W2TiMoTe8 (space group P-6m2), neutral Te monovacancy (site 4 of 4), 36-atom cell | r2SCAN-L | DOS near E_F (about ±0.4 eV): 0.153 states/eV per atom
TaNb2MoCo8 (space group P-4m2), Hf substituting for Nb, 1 in 4 | PBEsol | DOS near E_F (about ±0.4 eV): 1.510 states/eV per atom | spin polarization near the Fermi level: -4.98 % | highest spin magnetic moment among all atomic sites: 0.233 Bohr magnetons